At the DFT-LDA level, PbZnBiCl (P-6m2, #187) (biaxial ε∥ = +1%, (0001) plane) shows an electronic DOS in a window of about ±0.2 eV centered on the Fermi energy of 0.264 states/eV per atom. At the GGA-PBE level, Li3GeC2 (Imm2) (remark: doubtful) shows a hole eff. mass (directional harmonic avg.) of 0.981 m₀. At the r²SCAN level, GaInSb2 (C2/m) shows a minimum optical phonon frequency ω_min at the Γ point (imaginary modes negative) of 17.35 cm⁻¹. According to r²SCAN, RuCo2Al (Fm-3m) has a cell volume per atom of 12.4 Å^3/atom.